PET-OMat-S (machine-learned potential) run on Zr4RuRh in P4/mmm (remark: without LO-TO splitting) finished: highest zone-center phonon = 229 cm⁻¹
GGA-PBEsol run on ScWN3 in Pmc21 (remark: without LO-TO splitting) finished: highest zone-center phonon = 912 cm⁻¹
PET-OMat-S (machine-learned potential) run on Ti2Mo2N3 in I4/mmm (remark: without LO-TO splitting) finished: highest zone-center phonon = 643 cm⁻¹
rVV10 run on C6H6N2O4Se in Cc (remark: without LO-TO splitting) finished: highest zone-center phonon = 3243 cm⁻¹
SevenNet-l3i5 (machine-learned potential) run on Pb2ZrTaO6 in Fm-3m (remark: without LO-TO splitting) finished: highest zone-center phonon = 754 cm⁻¹
PET-OMAD-S (machine-learned potential) run on MgHg2S3 in P-3m1 (remark: without LO-TO splitting) finished: highest zone-center phonon = 261 cm⁻¹
PET-OMat-S+D3(BJ) (machine-learned potential) run on C8H6F3NO in P-1, pressure: 4.5 GPa (remark: without LO-TO splitting) finished: highest zone-center phonon = 3329 cm⁻¹
HSE06 hybrid DFT run on La2FeTe in R-3m (remark: without LO-TO splitting) finished: highest zone-center phonon = 164 cm⁻¹